{"compound": "Sr₂Cu₃O₅", "space_group": "Immm", "method": "r2SCAN", "volume per atom [A^3/atom]": 12.4}
{"compound": "BaSb₃", "space_group": "P2₁/c", "system": "at 4 GPa", "method": "PET-OMat-S (machine-learned potential)", "volume per atom [A^3/atom]": 31.3}